First-principles data

Q: What does scalar-relativistic LDA give for the arsenic–rhodium neutral-atom pair in isolation (zero of energy at infinitely separated atoms, lowest electronic state obtained) (remark: not checked against measurements)?
A: The energy relative to the separated atoms at R = 0.7 Å is 678.4 eV, the energy relative to the separated atoms at R = 0.8 Å is 414.9 eV, the energy relative to the separated atoms at R = 0.9 Å is 259.1 eV, the energy relative to the separated atoms at R = 1 Å is 161.5 eV, the energy relative to the separated atoms at R = 1.1 Å is 98.65 eV and the energy relative to the separated atoms at R = 1.2 Å is 59.01 eV.

Q: What does ωB97M-V//ωB97X-D3(BJ) give for the unimolecular decomposition MoH2Cl⁻ → Cl + MoH2⁻ in vacuum (remark: not checked against measurements)?
A: The energy of dissociation at 0 K is 4.92 eV.

Q: What does r²SCAN give for a Ga atom (bonded to 5 O; 3.02 Å from the defect) at an O vacancy holding one H (charge -1; as H on metal; the missing O was bonded to 3 In and 1 Ga; nearest metals In at 1.6 Å, In at 1.7 Å, In at 2.5 Å, In at 3.3 Å and In at 3.4 Å) in amorphous In-Ga-Zn oxide (In:Ga:Zn = 4:1:1) (remark: such values missed their lab check; a learned potential made the glass; it may ionize in a larger cell; metals trap two of the electrons, and in HSE06 such forms are almost never as stable as charge +1; the sign means little, as η is near 1)?
A: The ⁷¹Ga QCC (C_Q) is 5.8 MHz and the asymmetry ηQ of the quadrupole coupling tensor is 0.93.

Q: What does r2SCAN-D4//ωB97X-D3(BJ) give for the gas-phase dissociative electron attachment e⁻ + YCl2(NEtMe) → YCl2⁻ + NEtMe (remark: not checked against measurements)?
A: The thermochemical threshold at 0 K is 2.41 eV.

Q: What does TASK on r2SCAN+rVV10 geometries give for an orthorhombic (Pca2_1) Hf0.5Zr0.5O2(111) ferroelectric capacitor with Ru(0001) electrodes at zero bias (6 cation planes thick, ordered alloy, hcp Ru strained to fit the film, abrupt single-domain model, polarization counted from cubic fluorite, with 1/2 O removed and 1/2 F added for each outermost cation at its top interface) (remark: not checked against measurements)?
A: The Δ[(φn,top + φn,bottom)/2] between polarization states (up − down) is 0.02 eV.

Task: estimate the RPA@PBEsol//r2SCAN+rVV10 result for the reaction OH(surface) + HF(g) → F(surface) + H2O(g) on rearranged form of amorphous SiO2 with OH, after replacing 2.8 OH per nm² by F (1.45 nm² cell) (remark: not checked against measurements; one patch of a glass that a learned potential made).
Answer: integral reaction energy at this coverage, averaged from zero coverage -0.36 eV

Q: What does HSE06 on r2SCAN geometries give for the cubic stacking inclusion, four layers thick, on (0001) in BN (space group P6_3mc, hexagonal) (two interfaces together, periodic repeat of 55 Å) (remark: not checked against measurements)?
A: The calculated bandgap narrowing is 0.415 eV, the valence band edge shift with respect to the perfect crystal is 0.014 eV, the conduction-band-edge shift with respect to the defect-free crystal, ΔE_CBM is -0.401 eV and the calculated reference band gap, defect-free bulk is 6.521 eV.

Task: estimate the r2SCAN on r2SCAN+rVV10 geometries result for a surface Al atom (bonded to 8 Al, and to 2 O of the adsorbate; 0.2 Å above the adsorbate-free surface's top heavy atom) beside reacted O2 (split into 2 × O (on Al)) on pristine Al(111) (adsorbed at a surface density of 0.91 × 10¹⁴ per cm²) (remark: other products may be lower).
Answer: Bader charge on Al in the ground state 1.35 e and Al Bader charge (core-hole state, incl. hole charge) 0.51 e

Q: What does r²SCAN give for an In atom (bonded to 6 O at 2.02 to 2.37 Å) in amorphous indium gallium zinc oxide with an atomic ratio of In:Ga:Zn = 1:3:6 (no defects, quench #3) (remark: such values missed their lab check, which had only other elements; a learned potential made the glass)?
A: The indium-115 quadrupolar coupling C_Q is -299 MHz and the asymmetry ηQ of the quadrupole coupling tensor is 0.20.

Q: What does harmonic transition-state theory on rev-vdW-DF2 give for SiH2SiH2* → 2 SiH2* on the Si-terminated IrSi(011) surface (b < a < c) (remark: this method missed its lab check on barriers; an adsorbate has partly split; a pose with a barely broken bond is lower)?
A: The log10 of the forward rate coefficient in s⁻¹ at 200 °C is 7.5, the log10 of the forward rate coefficient in s⁻¹ at 300 °C is 8.5 and the log10 of the forward rate coefficient in s⁻¹ at 400 °C is 9.1.

Task: estimate the DD-RSH-CAM + a hydrogenic model with r2SCAN's band mass result for the B(Sb) defect in InSb-I (remark: an unsure finite-size correction; spin-orbit coupling matters here, and is left out; this method missed its lab check).
Answer: (0/−1) charge transition level above the VBM 0.02 eV, (0/−1) charge transition level below the CBM 0.42 eV, (−1/−2) charge transition level above the VBM 0.07 eV and (−1/−2) charge transition level below the CBM 0.37 eV

Task: estimate the DLPNO-CCSD(T)/CBS//B3LYP-D4 plus ωB97M-V/SMD solvation result for the Si-Si bond-breaking attack of OH⁻(aq) on the Si(OH)3-SiH2OH cluster model of silicon (3 extra explicit H2O, [etchant] = 1 M, associative pathway) (remark: this method missed its lab check).
Answer: free energy of the product complex with respect to the isolated reactants at 25 °C -154.7 kJ/mol

Task: estimate the r2SCAN on r2SCAN+rVV10 geometries result for a surface O atom (bonded to 2 Ti, and to Ti of the adsorbate; 1.2 Å below the adsorbate-free surface's top heavy atom) beside the adsorbed product of the step O-H* + O-Ti(NMe2)3* → (O)2Ti(NMe2)2* + HNMe2 (earlier: Ti(NMe2)4 binds at O-H and loses NMe2 as HNMe2) on hydroxylated anatase TiO2(001), with 4.7 terminal OH per nm² (coverage 0.78 per nm²) (remark: the real surface's full reconstruction is left out; the product may have lower forms).
Answer: Bader charge on O in the ground state -1.16 e and O Bader charge (core-hole state, incl. hole charge) -0.76 e

Q: What does rev-vdW-DF2 give for an adlayer of NH2 on Hf/N-terminated HfN(100) (1.03 nm² cell) (remark: not checked against measurements; lies above a mixture of thinner and denser layers in rev-vdW-DF2; the program warned about an electronic state)?
A: The adsorbate formation energy averaged over the layer, 3.9 nm⁻², with chemical potentials set by NH3(g) and H2(g) is -1.21 eV and the adsorbate formation energy averaged over the layer, 5.8 nm⁻², with chemical potentials set by NH3(g) and H2(g) is -1.23 eV.

Task: estimate the rev-vdW-DF2 result for SiI3OCH(CH3)2/C54-TiSi2(131) (Si/Ti-terminated, axis convention a < b < c) (remark: this method missed its lab check; an adsorbate has partly split; some starts fell apart, so it may be short-lived).
Answer: ΔE_ads (negative for stable adsorption) -2.93 eV and E_form relative to CH4, H2O, SiH4, HI and H2 gases -3.77 eV

Task: estimate the rev-vdW-DF2 result for CH3CH2OH(ads) → CH3CH2O(ads) + H(ads) on Rh(111) at a Cl precoverage of 6.0 nm⁻² (in-plane cell area 1.01 nm²) (remark: this method missed its lab check on clean surfaces' barriers; any barrier to entering the layer is left out).
Answer: ETS relative to the gas-phase reactant 0.23 eV

Q: What does r2SCAN ΔSCF on r2SCAN+rVV10 geometries give for an O atom (bonded to S, and to Al of the surface) of intact adsorbed MeSO3H on am-Al2O3 with a surface OH concentration of 7.2 per nm² (adsorbed at a surface density of 0.90 × 10¹⁴ per cm²) (remark: its lab check passed, but had no case like this; one small patch, and a learned potential made the glass; the surface is metastable, as it has a lower form; at best metastable, as a reacted form is lower)?
A: The O 1s binding energy (referenced to the vacuum level of the adsorbate-free surface, calibrated to one measured line) is 538.14 eV, the EB(O 1s) − EB(substrate O 1s) is 2.11 eV, the O 1s core-level shift excluding final-state screening, relative to the same line of the substrate is 1.59 eV and the final-state component of the O 1s CLS (referenced to the substrate line) is 0.52 eV.

Task: estimate the r2SCAN with semicore states result for an O atom (bonded to 2 In, 1 Ga and 1 Zn at 1.86 to 2.24 Å) in low-density a-InGaZnO4 (ρ = 5.53 g/cm³) (no defects, quench #5) (remark: such values missed their lab check; a learned potential made the glass).
Answer: nuclear quadrupole coupling constant C_Q of ¹⁷O -3.03 MHz

Task: estimate the transition-state theory on rev-vdW-DF2//r2SCAN+rVV10 result for the reaction SiH3Cl → SiH3* + Cl* (opening one of the surface's Si-Si bonds) on Cl-passivated Si(100)-2×1 with each dimer atom bonded to one Cl (1.18 nm² supercell, gas pressure 10 Pa) (remark: this method missed its lab check on sticking probabilities; the product can fall back, so it assumes a further step that takes 1 s; with estimated vibrations).
Answer: log10 of the net turnover frequency in s⁻¹ at 150 °C, neglecting competing reactions -31.7, log10 of the net turnover frequency in s⁻¹ at 250 °C, neglecting competing reactions -28.0, log10 of the net turnover frequency in s⁻¹ at 350 °C, neglecting competing reactions -25.6 and log10 of the net turnover frequency in s⁻¹ at 450 °C, neglecting competing reactions -23.8

Q: What does r2SCAN + T-matrix and Boltzmann transport give for the As(Hf) defect in monoclinic HfO2 (space group P2_1/c, monoclinic) (charge state -1, free-carrier scattering neglected, directionally averaged) (remark: this method missed its lab check on dopants that give free carriers; the defect's scattering is probably a little low; the host's anharmonic force constants fit less well than usual)?
A: The κ_lat(300 K) at a defect concentration of 1×10¹⁷ cm⁻³ is 13.0 W/m·K, the phononic thermal conductivity at 300 K with 1 × 10¹⁸ defects per cubic centimeter is 13.0 W/m·K, the lattice heat conductivity for 1 × 10¹⁹ defects per cubic centimeter at 300 K is 12.9 W/m·K, the lattice thermal conductivity at 300 K for a defect concentration of 1 × 10²⁰ cm⁻³ is 11.7 W/m·K and the lattice thermal conductivity κL (300 K, 1e21 defects/cm³) is 7.37 W/m·K.

Q: What does harmonic transition-state theory on RPBE//rev-vdW-DF2 give for the reaction Al(C2H5)2F* → Al(C2H5)2* + F* on Al/Ir-terminated IrAl(110)?
A: The log10 of the forward rate coefficient in s⁻¹ at 200 °C is 5.7, the log10 of the forward rate coefficient in s⁻¹ at 300 °C is 7.2, the log10 of the forward rate coefficient in s⁻¹ at 400 °C is 8.3, the log10 of the reverse rate coefficient in s⁻¹ per surface site at 300 °C, for unit coverages of the reacting species is 13.1 and the log10 of the reactive uptake coefficient per gas-surface collision at T = 300 °C is -4.3.

Task: estimate the r2SCAN+rVV10 result for the reaction N2H4 → NH2* + NH2* (dissociative adsorption) on bare Ir(111) (1.02 nm² cell).
Answer: d(N–N) at the TS (bond cleaved) 1.94 Å and lower limit of the transition-state imaginary frequency 315 cm-1

Q: What does PBE0-D3(BJ)//ωB97X-D3(BJ) give for the gas-phase dissociative electron attachment e⁻ + i-C3F7I → CF3CFICF2 + F⁻ (parent molecule: heptafluoro-2-iodopropane) (remark: not checked against measurements)?
A: The thermochemical threshold at 0 K is 1.74 eV.

Task: estimate the r²SCAN result for an O atom (bonded to 3 Ga; 2.90 Å from the defect) at an O vacancy holding one H (charge +1; as H on metal; the missing O was bonded to 3 Ga; nearest metals Ga at 1.7 Å, Ga at 1.9 Å, Ga at 2.1 Å, Ga at 3.3 Å and Ga at 3.4 Å) in amorphous Ga2O3 (remark: not checked against measurements; a learned potential made the glass; without the cell's charged background, about 0.2 eV higher per unit of positive charge; with the core hole its sign may differ).
Answer: initial-state ΔBE(O 1s) vs. the O mean in the defect-free film 0.12 eV and O 1s binding energy shift in the initial-state approximation, relative to the same atom without the defect 0.04 eV